{"compound": "Nb5Fe", "space_group": "P4/mmm", "system": "-0.8% biaxial strain in the (001) plane", "method": "DFT (LDA)", "volume [Å³ per atom]": 16}
{"compound": "NbS2", "space_group": "P42/mnm", "system": "at 2.5 GPa", "method": "BLYP", "DOS within ~0.2 eV of EF [states/eV per atom]": 0.600}